Crystal, Symmetry, Method, Crystal density [g cm⁻³], Energy relative to the most stable decomposition products [meV per atom], Atomization energy per atom [eV atom⁻¹]
KAgBi2O4, C2/m, r²SCAN+rVV10, 6.93, 41, 3.76